Simulation summary

Task: estimate the DFT (r2SCAN) result for the recoil ejection of ZnCl from the surface of HCl-modified (3.4 nm⁻²) reconstructed a-InGaZnO$_{4}$ surface with OH (kick along the outward normal to the group ZnCl as a whole, which has 2 Zn-O bonds to the surface and whose Zn lies 1.08 Å below the highest atom, 1.16 nm² cell at 0 K) (remark: a learned potential made the glass).
Answer: ⟨d(Zn-O)⟩ to the surface before the kick 1.90 Å, r(Zn–Cl) within the group, before the kick 2.18 Å, pre-recoil total Bader charge of the fragment 0.58 e, pre-kick Bader charge of the kicked Zn 1.24 e and average net atomic charge (Bader) per O atom bonded to it before the recoil is applied -1.28 e